DFT results

Compound; Space group; Case; Theory; Volume per atom [Å^3/atom]
RbRuS2; C2/c; at 1.5 GPa; PBEsol; 23.6